1. AlMe2Cl adsorbed on chlorinated α-Al2O3(0001), with 5.1 terminal Cl and 5.1 bridging OH per nm², coverage 0.73 per nm², intact: r2SCAN+rVV10 deformation energy of the surface 1.36 eV, deformation energy of the adsorbate 0.57 eV, interaction energy of the deformed adsorbate and surface -2.73 eV, nonlocal dispersion term of the adsorption energy -0.37 eV
2. ZnMe2 adsorbed on Si(100)-(2×1), with one OH and one H on each dimer, and every OH on the same side of the row, coverage 0.85 per nm², intact: r2SCAN+rVV10 deformation energy of the surface 0.12 eV, deformation energy of the adsorbate 0.05 eV, interaction energy of the deformed adsorbate and surface -0.73 eV, nonlocal dispersion term of the adsorption energy -0.27 eV
3. adsorbed SOCl2 on a fluorinated monoclinic HfO2 (-111) surface carrying 18.3 F atoms per nm², coverage 0.76 per nm², intact: r2SCAN+rVV10 (remark: the surface is metastable, as it has a lower form; a bond of the surface opens) deformation energy of the surface 0.44 eV, deformation energy of the adsorbate 0.06 eV, interaction energy of the deformed adsorbate and surface -1.28 eV, nonlocal dispersion term of the adsorption energy -0.36 eV, zero-point energy change on adsorption 0.04 eV, highest harmonic wavenumber of the adsorbate 1181 cm-1
4. Si3H8 adsorbed on α-cristobalite SiO2(101) with 4.9 single silanols per nm², coverage 0.61 per nm², intact: r2SCAN+rVV10 deformation energy of the surface 0.01 eV, deformation energy of the adsorbate 0.02 eV, interaction energy of the deformed adsorbate and surface -0.51 eV, nonlocal dispersion term of the adsorption energy -0.31 eV
5. AlEt3 adsorbed on β-Si3N4(0001) with 6.0 F and 6.0 NH per nm², coverage 0.67 per nm², intact: r2SCAN+rVV10 (remark: at best metastable, as a reacted form is lower in r2SCAN+rVV10) deformation energy of the surface 0.06 eV, deformation energy of the adsorbate 0.12 eV, interaction energy of the deformed adsorbate and surface -1.08 eV, nonlocal dispersion term of the adsorption energy -0.51 eV
6. H2S adsorption on TiN(111) carrying a complete F overlayer in the positions of the next N plane, coverage 1.08 per nm², intact: r2SCAN+rVV10 (remark: an idealized termination) deformation energy of the surface 0.00 eV, deformation energy of the adsorbate 0.00 eV, interaction energy of the deformed adsorbate and surface -0.16 eV, nonlocal dispersion term of the adsorption energy -0.11 eV, zero-point energy change on adsorption 0.03 eV, highest harmonic wavenumber of the adsorbate 2709 cm-1